Mn4Ga5Sn (P4/m); PBE; atomic volume 15.3 Å³/atom
indium gallium aluminum nitride InGaAlN3 (Cmc2_1); HSE06@PBE; calculated minimum direct band gap 2.582 eV
tin cadmium oxide Sn5CdO6 (Cm); r²SCAN; electron effective mass 0.29 m_e
calcium phosphide CaP6 (Pm-3m); LDA; calculated band gap Eg 0.00 eV
Ge3Si3N8 (P-6), +3.6% biaxial strain in the (0001) plane; PBE (remark: doubtful); directionally averaged hole effective mass (harmonic mean) 1.861 m_e; ΔE vs. the undeformed cell 40.32 meV per atom
lutetium yttrium aluminum oxide LuYAl2O6 (P4/mmm); PBE; calculated minimum direct band gap 3.196 eV
TaSi4Ge5 (I-4m2); PBE; density of states N(E) averaged over approximately EF ± 0.2 eV 0.435 states/eV per atom
niobium molybdenum nitride NbMo3N4 (P6_3mc), at 5 GPa; PBEsol; atomic volume 9.8 Å³/atom